Task: estimate the r²SCAN+rVV10 result for CrO2Cl2 adsorbed on α-cristobalite SiO2(101) with 4.9 single silanols per nm² (coverage 0.61 per nm², intact).
Answer: O-H(surf)···O hydrogen bond length (shortest, H···O) 2.10 Å, largest Δr(Cr–O) upon adsorption 0.010 Å and largest Δr(Cr–Cl) upon adsorption -0.006 Å

Q: What does r²SCAN+rVV10 give for NEtMe2 adsorbed on hydroxylated α-Al2O3(0001), with 15.3 bridging OH per nm² (not dissociated, surface concentration 0.73E14 cm-2)?
A: The shortest H-bond distance r(H···N), surface O-H donor is 2.00 Å and the largest Δr(C–H) upon adsorption is -0.014 Å.

Task: estimate the r²SCAN+rVV10 result for W(CO)₆ on hydroxylated anatase TiO₂(001) with 4.7 terminal OH per nm² (not dissociated, surface concentration 0.78E14 cm-2) (remark: the real surface's reconstruction is left out).
Answer: O-H(surf)···O hydrogen bond length (shortest, H···O) 2.16 Å and largest Δr(W–C) upon adsorption 0.012 Å

Task: estimate the r²SCAN+rVV10 result for SiH3(NMe2) adsorbed on amorphous Si2N2O with 1.7 NH2, 3.4 OH and 3.4 NH per nm² (not dissociated, surface concentration 0.85E14 cm-2) (remark: one small patch, and a learned potential made the glass; the surface is metastable, as it has a lower form).
Answer: N-H(surf)···N hydrogen bond length (shortest, H···N) 2.03 Å, largest Δr(Si–N) upon adsorption 0.015 Å and largest Δr(C–N) upon adsorption 0.011 Å

Q: What does r²SCAN+rVV10 give for NO on β-Si₃N₄(0001) (6.0 F/nm², 6.0 NH/nm²) (not dissociated, surface concentration 0.67E14 cm-2)?
A: The N-H(surf)···N hydrogen bond length (shortest, H···N) is 2.30 Å and the largest Δr(N–O) upon adsorption is -0.002 Å.

Q: What does r²SCAN+rVV10 give for Cr(CO)₆ on a Si(100)-(2×1) slab whose dimers each hold one OH and one H, with all OH on the same side of the row (not dissociated, surface concentration 0.85E14 cm-2) (remark: the clean slab may have lower forms)?
A: The O-H(surf)···O hydrogen bond length (shortest, H···O) is 2.23 Å.